Computed values

Task: estimate the r2SCAN result for Ta2S5 in Cmmm.
Answer: N(E) within ~0.2 eV of EF 0.502 states/eV per atom

Task: estimate the TM result for K2ZrTaO6 in Fm-3m.
Answer: N(E) within ~0.2 eV of EF 0.520 states/eV per atom

Task: estimate the SCAN result for Ni3Ti2Si4 in P-3m1.
Answer: N(E) within ~0.2 eV of EF 0.397 states/eV per atom

Q: What does PBEsol give for Pt4Pd2Ge3 in Amm2 (-1% axial strain in the [010] direction)?
A: The N(E) within ~0.2 eV of EF is 0.225 states/eV per atom, the strain energy per atom is 0.429 meV per atom and the uniaxial stress σ (positive in tension) is -1.007 GPa.

Task: estimate the PBEsol result for MnCu4In3 in P3m1 (on the lattice of AgCu4In3).
Answer: N(E) within ~0.2 eV of EF 0.417 states/eV per atom, near-EF spin polarization -17.45 % and highest spin moment of any atom 3.551 μ_B

Task: estimate the SCAN result for TaW2Sn in Ama2.
Answer: N(E) within ~0.2 eV of EF 0.438 states/eV per atom

Q: What does PBEsol give for RhMn in Pm-3m?
A: The N(E) within ~0.2 eV of EF is 0.778 states/eV per atom, the average Fermi velocity is 4.142 10⁵ m/s, the near-EF spin polarization is 76.75 %, the Voigt–Reuss–Hill shear modulus is 92.85 GPa, the Young's modulus (Voigt–Reuss–Hill average) is 242.1 GPa and the elastic stiffness constant C11 is 288.3 GPa.

Task: estimate the LDA result for 2H-NbS2 (biaxially strained by +1.5% in the (0001) plane).
Answer: N(E) within ~0.2 eV of EF 0.967 states/eV per atom

Q: What does WC give for Pt2Si in P63/mmc?
A: The N(E) within ~0.2 eV of EF is 0.376 states/eV per atom.

Q: What does r2SCAN give for Ir3UB2 in P6/mmm (+1% axial strain in the [0001] direction)?
A: The N(E) within ~0.2 eV of EF is 0.455 states/eV per atom, the near-EF spin polarization is 49.47 %, the highest spin moment of any atom is 2.097 μ_B, the strain energy per atom is 1.127 meV per atom and the uniaxial stress σ (positive in tension) is 3.003 GPa.

When unstrained MnSn2 (I4/mcm) is measured, the ordered moment is 2.33 μB (for Mn).
Task: estimate the mBEEF result for MnSn2 in I4/mcm (-1.2% biaxial strain in the (110) plane).
Answer: N(E) within ~0.2 eV of EF 0.715 states/eV per atom, near-EF spin polarization -41.24 % and highest spin moment of any atom 3.625 μ_B

Task: estimate the PBEsol result for ScPdSn2 in P4/nmm (on the lattice of GdPdSn2).
Answer: N(E) within ~0.2 eV of EF 0.593 states/eV per atom

Task: estimate the LDA result for La2NiCuGe4 in Amm2.
Answer: N(E) within ~0.2 eV of EF 0.355 states/eV per atom

Q: What does HSE06 give for CoTa2 in I4/mcm (+3% axial strain in the [110] direction) (remark: doubtful: the average over energy may be far from the value at the Fermi level itself, and can even change the other way)?
A: The N(E) within ~0.2 eV of EF is 0.581 states/eV per atom.

Task: estimate the LDA result for MoAg2Br6 in R-3 (+0.5% axial strain in the [11-20] direction).
Answer: N(E) within ~0.2 eV of EF 0.525 states/eV per atom, near-EF spin polarization 99.82 % and highest spin moment of any atom 1.729 μ_B

Q: What does r2SCAN give for Lu4AsTe3 in Cmmm?
A: The N(E) within ~0.2 eV of EF is 0.380 states/eV per atom.

Q: What does PBEsol give for RuMn3Ti4 in Pmmm?
A: The N(E) within ~0.2 eV of EF is 0.917 states/eV per atom, the near-EF spin polarization is -38.81 % and the highest spin moment of any atom is 0.786 μ_B.

Q: What does SCAN give for MgCoCu2B in P4/mmm?
A: The N(E) within ~0.2 eV of EF is 0.569 states/eV per atom.

Q: What does BEEF-vdW give for Ga2Hg2Sr in P4/nmm (using the SrAu2Ga2 cell parameters)?
A: The N(E) within ~0.2 eV of EF is 0.368 states/eV per atom.

Q: What does r2SCAN give for MoTa5 in Cmmm (pressurized to 16 GPa)?
A: The N(E) within ~0.2 eV of EF is 1.010 states/eV per atom.

Q: What does r2SCAN give for B19 MoIr in Pmma?
A: The N(E) within ~0.2 eV of EF is 0.650 states/eV per atom and the average Fermi velocity is 5.701 10⁵ m/s.

Task: estimate the r2SCAN result for Ti4Zr2GeAs2 in Amm2 (pressurized to 1.5 GPa).
Answer: N(E) within ~0.2 eV of EF 0.431 states/eV per atom

Q: What does vdW-DF-C09 give for Hf4C3O in R-3m?
A: The N(E) within ~0.2 eV of EF is 0.283 states/eV per atom.

Q: What does r2SCAN give for NiTa7 in Pm-3?
A: The N(E) within ~0.2 eV of EF is 1.164 states/eV per atom, the Voigt–Reuss–Hill shear modulus is 80.90 GPa, the Young's modulus (Voigt–Reuss–Hill average) is 214.5 GPa, the elastic stiffness constant C11 is 334.8 GPa, the elastic stiffness constant C12 is 139.8 GPa and the elastic stiffness constant C44 is 71.40 GPa.

Task: estimate the optPBE-vdW result for L12 Pd3Ti.
Answer: N(E) within ~0.2 eV of EF 0.682 states/eV per atom and average Fermi velocity 1.947 10⁵ m/s

Q: What does r2SCAN give for Hf6CrSn2 in P-62m?
A: The N(E) within ~0.2 eV of EF is 0.813 states/eV per atom.

Q: What does PBEsol give for Zr6SiP2 in P-62m?
A: The N(E) within ~0.2 eV of EF is 0.338 states/eV per atom, the Voigt–Reuss–Hill shear modulus is 78.58 GPa, the Young's modulus (Voigt–Reuss–Hill average) is 199.7 GPa, the elastic stiffness constant C11 is 248.0 GPa, the elastic stiffness constant C12 is 106.5 GPa and the elastic stiffness constant C13 is 92.98 GPa.

Q: What does MGGAC give for Au8TaZr in P4/m?
A: The N(E) within ~0.2 eV of EF is 0.578 states/eV per atom.

Task: estimate the PBEsol result for LaB4C4 in P-6m2.
Answer: N(E) within ~0.2 eV of EF 0.403 states/eV per atom

Q: What does LDA give for hcp Ru in P63/mmc ((0001) biaxial strain, ε∥ = +1.6%, ε⊥ = 0)?
A: The N(E) within ~0.2 eV of EF is 0.784 states/eV per atom, the average Fermi velocity is 6.932 10⁵ m/s, the strain energy per atom is 16.98 meV per atom and the mean in-plane stress σ∥ (positive = tensile) is 12.49 GPa.

Task: estimate the r2SCAN+rVV10 result for Ca6Zn2N in Fm-3m (remark: doubtful).
Answer: N(E) within ~0.2 eV of EF 0.751 states/eV per atom

Task: estimate the r2SCAN result for PbTm3B in Pm-3m (using the Tm3PbC cell parameters).
Answer: N(E) within ~0.2 eV of EF 1.855 states/eV per atom, near-EF spin polarization -82.11 % and highest spin moment of any atom 1.728 μ_B